DFT results

Task: estimate the r²SCAN+rVV10 result for a surface In atom (bonded to 3 P, and to O of the adsorbate; 0.5 Å below the adsorbate-free surface's top heavy atom) beside intact adsorbed HCOOH on clean InP(110) (coverage 0.68 per nm²).
Answer: In-P bond length (min) 2.53 Å, longest In–P bond length 2.54 Å and In–O bond length to the adsorbate 2.29 Å